Computed values

Crystal, Space group, Method, mh* (18° from a) [m0], mh* (∥ b) [m0], Hole eff. mass (18° from ab-plane normal) [m0]
YSc3Se6, P21/m, r2SCAN meta-GGA, 0.35, 1.9, 2.1